According to DFT (r2SCAN), the BiTaO4 (001) surface in P-1, no. 2 (O termination above Bi, O, O, Ta and O, from the bulk band edges) has an ionization energy of 6.31 eV.

According to r2SCAN+rVV10, the cubic CsGeBr3 (221) surface (GeBr2 termination above CsBr, from the bulk band edges) has an ionization energy of 4.65 eV.

According to hybrid DFT (HSE06), the Sr3Cu2Sc2O5S2 (103) surface in I4/mmm, no. 139 (Sr termination above CuO (out of CuScO2) and S, from the bulk band edges) has an ionization energy of 3.48 eV.

According to r2SCAN+U, the Rb2NaMoF6 (110) surface in Fm-3m, no. 225 (2 F termination above Rb2NaMoF2, from the bulk band edges) has an ionization energy of 5.86 eV.

According to hybrid DFT (HSE06), the SrV(BO3)2 (10-1) surface in P-1, no. 2 (O termination above half a layer of Sr and B, from the bulk band edges) has an ionization energy of 6.83 eV.

At the hybrid DFT (HSE06) level, the Li2CoSnS4 (011) surface in Pc, no. 7 (Li0.5S (out of LiS) termination above CoS, from the bulk band edges) shows an ionization energy of 6.69 eV.

According to hybrid DFT (HSE06), the (100) surface of Cs3CoBr5 in I4/mcm (ending in Cs over 2 Br, from the bulk band edges) has an ionization energy of 6.36 eV.

At the DFT (r2SCAN) level, the melilite-type Ca2BeSi2O7 (110) surface (Ca termination above 2 O, from the bulk band edges) shows an ionization energy of 6.08 eV.

According to r2SCAN+rVV10, the ScSbTe3 (101) surface in Pnma, no. 62 (Sb termination above half a layer of Te and Te, from the bulk band edges) has an ionization energy of 4.41 eV.

At the r2SCAN+U level, the cubic RbNiF3 (210) surface (0.5 F (out of RbF) termination above NiF1.5 (out of NiF2) and RbF, from the bulk band edges) shows an ionization energy of 7.82 eV.

At the r2SCAN+rVV10 level, the Ag2In2SeS3 (110) surface in C2, no. 5 (S termination above In, from the bulk band edges) shows an ionization energy of 5.99 eV.

According to hybrid DFT (HSE06), a (100) slab of NH4V(NH3)O(PO4) in P2_1, no. 4 (H termination above H and H, from the bulk band edges) has an ionization energy of 5.59 eV.